Computed values

Formula  Space group  System  Functional  Formation energy [eV/atom]
trigonal Zr$_{4}$Nb$_{5}$  No. 164  -  DFT-HSE06  0.13
orthorhombic HfTiW$_{2}$Si$_{4}$  No. 47  -  DFT-r2SCAN  -0.14
cubic Zr$_{3}$TiS$_{8}$  No. 215  -  DFT-r2SCAN  -1.50
orthorhombic Mn$_{2}$Mo$_{2}$Cr$_{3}$Ru  No. 47  -  MACE-MPA-0 (machine-learned potential)  0.10
trigonal Hf$_{2}$MoSiC$_{4}$  No. 156  P3m1 ordering, 30% unlike pairs  DFT-r2SCAN  -0.09
triclinic C$_{6}$H$_{4}$ClN$_{3}$  No. 2  -  r²SCAN+D3(BJ)  0.00
hexagonal Ag$_{9}$InSn$_{2}$  No. 187  -  AM05  0.07
In2Al3NSb4  R3m  -  SOGGA  0.13